With r²SCAN, we obtain for a threefold-coordinated Ga with a dangling bond, bonded to two As and one O, near the interface of Al₂O₃ on the Ga-terminated GaAs(001) surface (0.5 Å inside GaAs from interface 2, where its bottom cation-terminated (001) surface meets Al₂O₃) (remark: one site in one model; shallow levels aren't counted) an energetically favoured charge state with EF at the top of the GaAs valence band of 1 e and a lowest-energy charge state with the Fermi level at the GaAs CBM of -1 e.